formula; symmetry; theory; remark; static εr
K2Be2AsSb; P-6m2, #187; PBEsol; doubtful; 10.6
KInS2; R-3m; PBE; -; 13.9